DFT results

CrAlF6 (No. 148), neutral copper in an interstitial position (Cu_i), 32-site supercell, all Δμ = 0 relative to the elemental phases
functional: optB88-vdW
remark: doubtful: it includes the strain energy of another functional's geometry
formation enthalpy: 2.96 eV

CaCo2SiP (No. 107)
functional: v2-sregTM
electronic density of states near the Fermi level (within about 0.2 eV): 0.573 states/eV per atom